Computed values

the reaction Rh(MeCp)(chd)* → Rh(MeCp)* + chd* on Rh(111) precovered with 5.7 NH per nm² (1.57 nm² cell, chd: 1,3-cyclohexadiene) was studied in rev-vdW-DF2 (remark: DFT didn't follow the whole path), where its Rh-C distance in the transition state (breaking bond) equals 2.12 Å, its magnitude of the transition state's imaginary frequency (rigid slab) equals 156 cm-1, its net Bader charge on the adsorbate in the transition state equals -0.07 e and its zero-point correction to the forward barrier equals -0.09 eV.